DFT results

HSE06 hybrid DFT gives Pb2MgZnSe4 (Pmmm) (remark: doubtful: it includes the strain energy of another functional's geometry) a formation energy of -0.63 eV/atom.
DFT (PBEsol) gives Nb3Co2PdSi3 (P3m1) a formation energy of -0.33 eV/atom.
DFT (PBEsol) gives CdHg3Zn4Te8 (P3m1) a formation energy of -0.28 eV/atom.
r2SCAN+rVV10 gives NbTiMoSe6 (P3m1) (remark: doubtful: it includes the strain energy of another functional's geometry) a formation energy of -0.95 eV/atom.
HSE06 hybrid DFT gives silver antimony telluride (Amm2) (remark: doubtful: it includes the strain energy of another functional's geometry) a formation energy of 0.00 eV/atom. As measured, AgSbTe2 (Fm-3m) has a formation enthalpy of -44.5 kJ/mol (298 K, EMF).
RPA@PBEsol gives YMn2SnSi (I4mm) (remark: not the ground state; doubtful: it includes the strain energy of another functional's geometry) a formation energy of -0.43 eV/atom.
MS-B86bl predicts that Ba4Pt (Pm-3m) has a formation energy of -0.34 eV/atom.
DFT-LDA gives MgSc2SnO6 (R3) (remark: doubtful: it includes the strain energy of another functional's geometry) a formation energy of -3.15 eV/atom.
DFT (PBEsol) predicts that Hf3Ga2 (P4/mbm) has a formation energy of -0.47 eV/atom.
rSCAN predicts that AuInSTe (R3m) has a formation energy of -0.27 eV/atom.
r2SCAN meta-GGA gives Au8Ba2Bi3Sb (Pm) (remark: doubtful: it includes the strain energy of another functional's geometry) a formation energy of -0.30 eV/atom.
PET-OMat-S (machine-learned potential) predicts that Mg4La4Al3CdIn4 (P-43m) has a formation energy of -0.31 eV/atom.
DFT (PBEsol) gives PbZn3S3Te (R3m) a formation energy of -0.54 eV/atom.
optB88-vdW predicts that CaIr2Al7 (I4/mmm) (remark: doubtful: it includes the strain energy of another functional's geometry) has a formation energy of -0.61 eV/atom.
DFT-LDA predicts that zinc blende cadmium selenide (F-43m) has a formation energy of -0.54 eV/atom. Measurements on CdSe (α, P63mc) find a formation enthalpy of -142.3 kJ/mol (298.15 K, third law evaluation, transpiration vapour pressure).
SOGGA gives AlBN2 (P21/m) (remark: doubtful: it includes the strain energy of another functional's geometry) a formation energy of 0.06 eV/atom.
DFT-LDA gives ZrPt2Se6 (C2/m) (remark: doubtful: it includes the strain energy of another functional's geometry) a formation energy of -0.66 eV/atom.
HSE06 hybrid DFT predicts that Li2PbSnS2Se2 (P-42m) (P2 order with 67% unlike pairs) has a formation energy of -0.84 eV/atom.
PET-OMat-S (machine-learned potential) gives Ti4Co3Ni (Amm2) a formation energy of -0.38 eV/atom.
HSE06 hybrid DFT gives Lu2Cu2SrPbS6 (Amm2) a formation energy of -1.55 eV/atom.
DFT (PBEsol) gives TaCoNi2Al4 (P4/mmm) a formation energy of -0.43 eV/atom.
PET-OMat-S (machine-learned potential) predicts that ZrMo5 (Cmmm) has a formation energy of -0.02 eV/atom.
SCAN+rVV10 gives VHg (Pm-3m) (remark: not the ground state) a formation energy of 0.27 eV/atom.
r2SCAN meta-GGA predicts that Ca4Al4P4CN3 (I4mm) (remark: doubtful: it includes the strain energy of another functional's geometry) has a formation energy of -0.52 eV/atom.